Q: What does r²SCAN give for Mn2Pt5Ga (space group Cmmm)?
A: The largest atomic moment is 4.12 μB, the magnetisation is 0.90 T, the size of the spin polarisation at Fermi level is 33 % and the lead of parallel spins over the best other order is 9 meV per magnetic atom.